the reaction Zr(CH2)(CH3)Cp2* → Zr(CH3)Cp2* + CH2* on Al-terminated D023-ZrAl3(110) was studied in rev-vdW-DF2 (remark: this method missed its lab check; the barrier may be too low, as DFT didn't follow the whole path), where its forward activation barrier from the adsorbed reactant equals 1.19 eV.